{"formula": "MgRh2Zn8", "sg": "C2/m", "xc": "DFT (r2SCAN)", "DOS(EF) [per eV per atom]": 0.28}
{"formula": "Al2Ga5Zn4", "sg": "C2/m, #12", "xc": "DFT (r2SCAN)", "DOS(EF) [per eV per atom]": 0.34}